Calculated properties

formula, case, theory, remark, result
antiparallel bilayer of GaSe-type AlSe on HfSe₂ in AbC AccA stacking, "anion positions in capital letters, lowest plane first, strained to remove the lattice mismatch", rev-vdW-DF2, not checked against measurements; sensitive to the choice of valence shells, interlayer spacing between the facing atomic planes 3.148 Å
a bilayer of SnSSe (Se-Sn-S from the bottom) on GaSe in AbbA BaC stacking, "sites lettered from the bottom, anions in capitals, strained to a common lattice", optB86b-vdW, not checked against measurements; sensitive to the choice of valence shells, interlayer spacing between the facing atomic planes 3.160 Å
bilayer of GaSe-type GaInS2 (S-Ga-In-S from the bottom) on PtSe2 in AbC AbbA stacking, "anion positions in capital letters, lowest plane first, strained to remove the lattice mismatch", r2SCAN+rVV10, not checked against measurements, interlayer spacing between the facing atomic planes 3.060 Å; electrostatic potential step (vacuum above minus below) -283.2 mV; interlayer shear mode of rigid layers 16.1 cm-1; interlayer breathing mode of rigid layers 23.9 cm-1; electron transfer from the lower layer to the upper -3.65 ×10¹² cm⁻²
"heterobilayer of ZrSSe over HfSe₂, stacked AbC AcB, with atomic planes S, Zr, Se from the bottom up in the upper layer", "anion positions in capital letters, lowest plane first, strained to remove the lattice mismatch", r2SCAN+rVV10, not checked against measurements, interlayer spacing between the facing atomic planes 3.135 Å; electrostatic potential step (vacuum above minus below) -51.3 mV; interlayer shear mode of rigid layers 12.8 cm-1; interlayer breathing mode of rigid layers 29.9 cm-1; electron transfer from the lower layer to the upper -0.11 ×10¹² cm⁻²
"AcBbA BcCaB configuration of double-layer In₂S₃ (α-In₂Se₃ structure type, inner cations tetrahedral, outer cations octahedral)", "anion sites in capitals, lowest plane first, at a biaxial strain of +2%", optB86b-vdW, "not checked against measurements; a layer's own planes slip at some shifts, so it may keep its form only by symmetry", interlayer spacing between the facing atomic planes 2.914 Å; electrostatic potential step (vacuum above minus below) 28.7 mV; interlayer shear mode of rigid layers 15.9 cm-1; interlayer breathing mode of rigid layers 25.9 cm-1; mean electrostatic potential at the upper layer's atoms minus the lower's 28.4 mV
bilayer of GaSe-type GaInS2 (S-Ga-In-S from the bottom) on GaSe in AbbA BaaB stacking, "anion positions in capital letters, lowest plane first, strained to remove the lattice mismatch", optB86b-vdW, not checked against measurements; sensitive to the choice of valence shells, interlayer spacing between the facing atomic planes 3.181 Å
"HfSSe/GaSe van der Waals bilayer in AbbA BaC stacking, upper HfSSe layer with Se facing GaSe, S facing vacuum and Hf in between", "anion positions in capital letters, lowest plane first, strained to remove the lattice mismatch", optB86b-vdW, not checked against measurements; sensitive to the choice of valence shells, interlayer spacing between the facing atomic planes 3.225 Å
a bilayer of BiTeBr (Br-Bi-Te from the bottom) on BiTeBr (Te-Bi-Br from the bottom) in AbC AcB stacking, "sites lettered from the bottom, anions in capitals", LDA, not checked against measurements, interlayer spacing between the facing atomic planes 2.768 Å; electrostatic potential step (vacuum above minus below) -14.9 mV; interlayer shear mode of rigid layers 13.2 cm-1; interlayer breathing mode of rigid layers 23.7 cm-1; mean electrostatic potential at the upper layer's atoms minus the lower's -16.8 mV
bilayer of GaSe-type Ga2SSe (Se-Ga-Ga-S from the bottom) on GaS in AbbA BaaB stacking, "anion positions in capital letters, lowest plane first, strained to remove the lattice mismatch", LDA, not checked against measurements, interlayer spacing between the facing atomic planes 3.111 Å; electrostatic potential step (vacuum above minus below) -198.0 mV; interlayer shear mode of rigid layers 15.0 cm-1; interlayer breathing mode of rigid layers 29.3 cm-1
a bilayer of GaSe-type GaInS2 (S-Ga-In-S from the bottom) on HfSe2 in AbC AccA stacking, "sites lettered from the bottom, anions in capitals, strained to a common lattice", LDA, not checked against measurements, interlayer spacing between the facing atomic planes 2.936 Å; electrostatic potential step (vacuum above minus below) -344.4 mV; interlayer shear mode of rigid layers 15.6 cm-1; interlayer breathing mode of rigid layers 30.3 cm-1
bilayer of GaSe-type GaInTe2 (Te-In-Ga-Te from the bottom) on GaSe-type GaInTe2 (Te-Ga-In-Te from the bottom) in AbbA BaaB stacking, "stacking order: bottom → top, anions: uppercase", r2SCAN+rVV10, not checked against measurements, interlayer spacing between the facing atomic planes 3.463 Å; interlayer shear mode of rigid layers 11.1 cm-1; interlayer breathing mode of rigid layers 20.8 cm-1
bilayer WSSe with the Se–Se interface (S–W–Se/Se–W–S) and AbA BcB stacking, "1 GPa pressure applied perpendicular to the layers, first letter is the lowest site, anion sites in capitals", optB86b-vdW, not checked against measurements; sensitive to the choice of valence shells, interlayer spacing between the facing atomic planes 3.125 Å
an antiparallel bilayer of CdCl2 in AbC AcB stacking, "sites lettered from the bottom, anions in capitals", LDA, not checked against measurements, interlayer spacing between the facing atomic planes 2.842 Å; electrostatic potential step (vacuum above minus below) -8.5 mV; interlayer shear mode of rigid layers 16.7 cm-1; interlayer breathing mode of rigid layers 32.2 cm-1; mean electrostatic potential at the upper layer's atoms minus the lower's -7.5 mV
a bilayer of PtSSe (Se-Pt-S from the bottom) on ZrS2 in AbC AcB stacking, "sites lettered from the bottom, anions in capitals, strained to a common lattice", r2SCAN+rVV10, not checked against measurements, interlayer spacing between the facing atomic planes 3.084 Å; electrostatic potential step (vacuum above minus below) -689.4 mV; interlayer shear mode of rigid layers 17.2 cm-1; interlayer breathing mode of rigid layers 34.0 cm-1; electron transfer from the lower layer to the upper -1.67 ×10¹² cm⁻²
bilayer of GaSe-type Ga2SSe (S-Ga-Ga-Se from the bottom) in AbbA CaaC stacking, "stacking order: bottom → top, anions: uppercase", r2SCAN+rVV10, -, interlayer spacing between the facing atomic planes 3.270 Å; interlayer shear mode of rigid layers 13.7 cm-1; interlayer breathing mode of rigid layers 26.4 cm-1
"PtSSe/GaS van der Waals bilayer in AbbA BaC stacking, upper PtSSe layer with Se facing GaS, S facing vacuum and Pt in between", "anion positions in capital letters, lowest plane first, strained to remove the lattice mismatch", LDA, not checked against measurements, interlayer spacing between the facing atomic planes 3.054 Å; electrostatic potential step (vacuum above minus below) -755.8 mV; interlayer shear mode of rigid layers 15.2 cm-1; interlayer breathing mode of rigid layers 29.0 cm-1
parallel-stacked bilayer WSi₂N₄ (AbBcBbA BcCaCcB), "anion sites in capitals, lowest plane first, at a biaxial strain of +4%", optB86b-vdW, not checked against measurements, interlayer spacing between the facing atomic planes 2.960 Å; electrostatic potential step (vacuum above minus below) 221.8 mV; interlayer shear mode of rigid layers 17.3 cm-1; interlayer breathing mode of rigid layers 28.1 cm-1; mean electrostatic potential at the upper layer's atoms minus the lower's 217.2 mV